Calculated properties

According to HSE, PtF4 (I41md) (+0.75% uniaxial strain along [110]) (remark: doubtful: the cell may not be fully relaxed) has an electron band mass of 6.73 m_0. According to WC, rhombohedral scandium orthoaluminate (ScAlO3) (R-3c, rhombohedral) has an electron band mass of 2.01 m_0. According to LDA, orthorhombic CsKNb2O6 (Amm2, orthorhombic) has an electron band mass of 0.81 m_0. According to r²SCAN+rVV10, triclinic PdS6Br2 (P-1, triclinic) (ε_[001] = +0.5%, uniaxial) has an electron band mass of 1.23 m_0. At the HSE level, orthorhombic AlGeNO2 (Imma, orthorhombic) shows an electron band mass of 0.23 m_0. At the LMBJ level, monoclinic B8N2AsP3Sb2 (C2, monoclinic) shows an electron band mass of 0.31 m_0. At the MGGAC level, hexagonal CaAl2P2 (P6_3/mmc, hexagonal) shows an electron band mass of 0.38 m_0. At the r²SCAN+D3(BJ) level, AgH4WNSe4 (I-4) (on the lattice of AgH4WNS4) shows an electron band mass of 2.21 m_0.